Compound  Space group  Case  Method  Electron affinity [eV]
AlGaTe3(010) surface  Cc  18.9 Å thick film  r²SCAN  4.25
Sn2CaTe3(11-20) surface  P-3m1  6.7 Å thick film  HISS  4.02